First-principles data

GaBaSi5 (space group Pnma) was studied in r2SCAN, where its density equals 4.00 g cm⁻³, its cohesive energy (E_coh) equals 4.21 eV/atom and its total density of states (TDOS) at E_F equals 0.153 per eV per atom.
Bi4Ra3O12 (space group Cmmm) was studied in PBEsol, where its density equals 8.88 g cm⁻³, its energy relative to competing phases equals 18 meV/atom and its total density of states (TDOS) at E_F equals 0.10 per eV per atom.
NiFeSi4 (space group I41/amd) was studied in r2SCAN, where its density equals 4.93 g cm⁻³, its energy relative to competing phases equals 25 meV/atom, its cohesive energy (E_coh) equals 4.96 eV/atom and its total density of states (TDOS) at E_F equals 0.32 per eV per atom.
Within r2SCAN+rVV10, Bi2SbAs (space group Fd-3m) is found to have a density of 8.80 g cm⁻³, an energy relative to competing phases of 68 meV/atom, a cohesive energy (E_coh) of 2.70 eV/atom and a total density of states (TDOS) at E_F of 0.14 per eV per atom.
TbRe4Ge2 (space group Cmmm) was studied in r2SCAN, where its density equals 14.38 g cm⁻³, its energy relative to competing phases equals -28 meV/atom and its total density of states (TDOS) at E_F equals 0.56 per eV per atom.
Within r2SCAN+rVV10, Au2AgK2 (space group Imm2) is found to have a density of 7.21 g cm⁻³, an energy relative to competing phases of 13 meV/atom, a cohesive energy (E_coh) of 2.73 eV/atom and a total density of states (TDOS) at E_F of 0.22 per eV per atom.
Re2WBaN6 (space group Amm2) was studied in r2SCAN, where its density equals 8.99 g cm⁻³, its energy relative to competing phases equals 99 meV/atom, its cohesive energy (E_coh) equals 5.79 eV/atom and its total density of states (TDOS) at E_F equals 0.51 per eV per atom.
Within r2SCAN+rVV10, ScSI (space group Pmmn) is found to have a density of 3.83 g cm⁻³, an energy relative to competing phases of -11 meV/atom and a cohesive energy (E_coh) of 4.79 eV/atom.
Mo2NbHg2KTe2Se4 (space group C2) was studied in r2SCAN+rVV10, where its density equals 7.40 g cm⁻³ and its cohesive energy (E_coh) equals 3.74 eV/atom.
Mg2ZnN2 (space group P63/mmc) was studied in r2SCAN, where its density equals 3.88 g cm⁻³, its energy relative to competing phases equals 9 meV/atom and its cohesive energy (E_coh) equals 3.56 eV/atom.
BiRbCs2Te3 (space group Pnma) was studied in r2SCAN+rVV10, where its density equals 4.50 g cm⁻³, its energy relative to competing phases equals 37 meV/atom and its cohesive energy (E_coh) equals 2.72 eV/atom.
Within r2SCAN+rVV10, Zn3HgTe4 (space group I-42m) is found to have a density of 6.36 g cm⁻³, an energy relative to competing phases of 5 meV/atom and a cohesive energy (E_coh) of 2.41 eV/atom.
Within r2SCAN+rVV10, PaAsSe (space group P4/nmm) is found to have a density of 9.45 g cm⁻³, an energy relative to competing phases of 29 meV/atom, a cohesive energy (E_coh) of 5.53 eV/atom and a total density of states (TDOS) at E_F of 0.29 per eV per atom.
Within r2SCAN, MoTiKRbN4 (space group Pca21) is found to have a density of 3.82 g cm⁻³, an energy relative to competing phases of -22 meV/atom and a cohesive energy (E_coh) of 4.80 eV/atom.
monoclinic ZrO2 (space group P21/c) was studied in r2SCAN+rVV10, where its density equals 5.84 g cm⁻³, its energy relative to competing phases equals -375 meV/atom and its cohesive energy (E_coh) equals 7.69 eV/atom. Experiment gives it a density of 5.68 g/cm³ (α, monoclinic, 293 K) and a cohesive energy of 7.562 eV per atom (monoclinic, 0 K).
Within r2SCAN+rVV10, Ge4Se3S (space group R3m) is found to have a density of 5.03 g cm⁻³, an energy relative to competing phases of 14 meV/atom and a cohesive energy (E_coh) of 3.67 eV/atom.
Within LDA, LaAsO (space group Cmcm) is found to have a density of 6.72 g cm⁻³, an energy relative to competing phases of -15 meV/atom and a total density of states (TDOS) at E_F of 0.15 per eV per atom.
CaNpO4 (space group C2/m) was studied in r2SCAN+U, where its density equals 7.40 g cm⁻³ and its energy relative to competing phases equals 23 meV/atom.
MoNaOBr2F3 (space group C2/m) was studied in rev-vdW-DF2, where its density equals 3.70 g cm⁻³.
AgBa2O3 (space group Immm) was studied in PBEsol, where its density equals 6.75 g cm⁻³, its energy relative to competing phases equals -55 meV/atom and its total density of states (TDOS) at E_F equals 0.10 per eV per atom.
Within r2SCAN, Nb3MgLiO6 (space group P6322) is found to have a density of 5.82 g cm⁻³ and a cohesive energy (E_coh) of 6.30 eV/atom.
OsRePrSi2 (space group I-4m2) was studied in r2SCAN, where its density equals 10.68 g cm⁻³, its energy relative to competing phases equals 95 meV/atom and its total density of states (TDOS) at E_F equals 0.79 per eV per atom.
SiP (space group R3m) was studied in r2SCAN+rVV10, where its density equals 2.38 g cm⁻³, its energy relative to competing phases equals -39 meV/atom and its cohesive energy (E_coh) equals 4.35 eV/atom. Measurements on SiP (Cmc21) find a density of 2.4 g/cm³ (powder).
Within r2SCAN+U, V5Ta3O20 (space group P1) is found to have a density of 4.75 g cm⁻³ and an energy relative to competing phases of 39 meV/atom.
Au2Cu2SiSe4 (space group I222) was studied in r2SCAN+D4, where its density equals 7.21 g cm⁻³ and its energy relative to competing phases equals 76 meV/atom.
Within r2SCAN+U, MnNb2O6 (space group P42/mnm) is found to have a density of 5.27 g cm⁻³ and an energy relative to competing phases of 39 meV/atom. In experiments on MnNb2O6 (manganocolumbite, Pbcn), the density is 5.28 g/cm³.
Within r2SCAN, AlS (space group P2/m) is found to have a density of 2.07 g cm⁻³, an energy relative to competing phases of 40 meV/atom and a cohesive energy (E_coh) of 4.27 eV/atom.
Na5C8S2 (space group Amm2) (nonmagnetic calculation) was studied in r2SCAN, where its density equals 1.91 g cm⁻³, its cohesive energy (E_coh) equals 5.27 eV/atom and its total density of states (TDOS) at E_F equals 0.165 per eV per atom.
Mn3As (space group Cmcm) was studied in r2SCAN, where its density equals 6.51 g cm⁻³, its energy relative to competing phases equals -2 meV/atom, its cohesive energy (E_coh) equals 3.41 eV/atom and its total density of states (TDOS) at E_F equals 0.57 per eV per atom.
ReMo5LuSe2S6 (space group P1) was studied in r2SCAN, where its density equals 6.90 g cm⁻³, its energy relative to competing phases equals 2 meV/atom and its cohesive energy (E_coh) equals 5.17 eV/atom.
Within r2SCAN, Al4Ga2CoCa (space group P4/mmm) is found to have a density of 4.10 g cm⁻³, an energy relative to competing phases of 30 meV/atom, a cohesive energy (E_coh) of 3.75 eV/atom and a total density of states (TDOS) at E_F of 0.35 per eV per atom.
Within PBEsol, Ir3Ti12Si (space group Fm-3) is found to have a density of 8.06 g cm⁻³, an energy relative to competing phases of -4 meV/atom and a total density of states (TDOS) at E_F of 1.37 per eV per atom.